{"formula": "Zn₄Ag₃MgBa₂", "sg": "#115", "case": "neutral Ag on the Zn site (site 2 of 3), simulation box of 30 atoms", "xc": "r²SCAN", "density of states within about 0.4 eV of the Fermi energy [states/eV per atom]": 0.516}
{"formula": "PbCs₂Cl₂At₂", "sg": "#139", "case": "neutral interstitial H, simulation box of 35 atoms", "xc": "HSE06+SOC", "remark": "doubtful: differences from other cells or methods may come from unequal k-meshes, smearings or other settings", "maximum local spin moment [Bohr magnetons]": 0.337}
{"formula": "Mn2Fe5Co", "sg": "I4mm", "xc": "PET-OMat-S (machine-learned potential)", "lowest optical phonon frequency at Γ (imaginary shown as negative) [cm-1]": 194.7}
{"formula": "MoMnFeAl", "sg": "F-43m", "case": "(110) surface, 4.1 Å film", "xc": "rev-vdW-DF2", "net magnetic moment μ [Bohr magnetons per atom]": 0.71}
{"formula": "AgYSe₂", "sg": "#113", "xc": "PBEsol+SOC", "theoretical largest energy gap near the Fermi level [eV]": 0.882, "theoretical gap between the highest occupied and lowest unoccupied levels [eV]": 0.882}
{"formula": "SrLaCoH6", "sg": "F-43m", "case": "(110) surface, 7.7 Å film", "xc": "rMS-RPBEl", "density of states within about 0.2 eV of the Fermi energy [states/eV per atom]": 0.194, "spin polarisation in the vicinity of the Fermi level [%]": 96.76, "maximum local spin moment [Bohr magnetons]": 1.248}
{"formula": "(100) magnesium selenate surface", "sg": "#82", "case": "5.4 Å thick film", "xc": "N12-SX", "remark": "doubtful: it includes the strain energy of another functional's geometry", "surface energy σ [J/m^2]": 0.44}
{"formula": "Mg₄Co", "sg": "#221", "xc": "PET-OMat-S (machine-learned potential)", "ΔEf [eV atom⁻¹]": 0.30}
{"formula": "ThP₂S₆", "sg": "#84", "xc": "PET-OMat-S+D3(BJ) (machine-learned potential)", "atomic volume [Å3/atom]": 25.3}
{"formula": "Ga₂YLa", "sg": "#139", "xc": "PBEsol", "density of states within about 0.4 eV of the Fermi energy [states/eV per atom]": 0.543}
{"formula": "GaIrYLa", "case": "slab model of the (010) surface, ~10 Å thick, indexed on the ordered crystal's axes, outermost Ga replaced by Sn", "xc": "vdW-DF-C09", "density of states within about 0.2 eV of the Fermi energy [states/eV per atom]": 0.797}
{"formula": "K3Ir2O6", "sg": "R-3", "case": "Na substituting for K, 1 in 12", "xc": "PBEsol", "substitutional energy [eV]": 0.37}
{"formula": "Ca2Pd4CuAs3", "sg": "P-4m2", "xc": "r2SCAN+SOC", "density of states within about 0.4 eV of the Fermi energy [states/eV per atom]": 0.464}
{"formula": "(010) Bi₂Mn₂Ca surface", "sg": "#11", "case": "6.1 Å thick film", "xc": "r²SCAN", "remark": "not the ground state; doubtful: it includes the strain energy of another functional's geometry", "surface energy σ [J/m^2]": 0.74}
{"formula": "Au2Sn3", "sg": "R-3c", "case": "(10-11) surface, 11.7 Å film", "xc": "r2SCAN-L", "work function φ [eV]": 4.36}
{"formula": "(110) Sc₅As₄Se surface", "sg": "#87", "case": "12.1 Å thick film", "xc": "BEEF-vdW", "remark": "doubtful: it includes the strain energy of another functional's geometry", "surface energy σ [J/m^2]": 1.11}
{"formula": "Cr₂CaB₆", "sg": "#71", "xc": "r²SCAN", "ΔEf [eV atom⁻¹]": -0.43}
{"formula": "(110) RuTi₃ surface", "sg": "#225", "case": "11.0 Å thick film", "xc": "HSE06", "theoretical bandgap energy [eV]": 0.00}
{"formula": "CaMgSbI", "sg": "R-3m", "xc": "rMS-RPBEl", "hole conductivity effective mass (directional harmonic mean) [m_0]": 0.443}
{"formula": "ZnMgSeTe", "sg": "#160", "case": "Bi substituting for Se, 1 in every 16 substituted", "xc": "HISS", "theoretical largest energy gap near the Fermi level [eV]": 1.397, "theoretical gap between the highest occupied and lowest unoccupied levels [eV]": 1.080, "total spin moment per cell [Bohr magnetons]": 1, "maximum local spin moment [Bohr magnetons]": 0.292}
{"formula": "In₃Sc₅N₈", "sg": "#47", "case": "neutral N vacancy (site 3 of 4), simulation box of 32 atoms", "xc": "PBEsol", "theoretical largest energy gap near the Fermi level [eV]": 0.396, "theoretical gap between the highest occupied and lowest unoccupied levels [eV]": 0.000}
{"formula": "Mo₂Ta₂S₃Se₅", "sg": "#156", "case": "neutral Se vacancy (site 1 of 5), simulation box of 48 atoms", "xc": "LDA", "density of states within about 0.4 eV of the Fermi energy [states/eV per atom]": 0.437}
{"formula": "(112̄0) PtCoFe surface", "sg": "#187", "case": "8.2 Å thick film", "xc": "r²SCAN", "density of states within about 0.2 eV of the Fermi energy [states/eV per atom]": 0.647, "spin polarisation in the vicinity of the Fermi level [%]": -57.32, "maximum local spin moment [Bohr magnetons]": 3.175}
{"formula": "TaNb2Mo5", "sg": "I4/mmm", "case": "(100) surface, 9.0 Å film", "xc": "PBEsol", "work function φ [eV]": 4.55}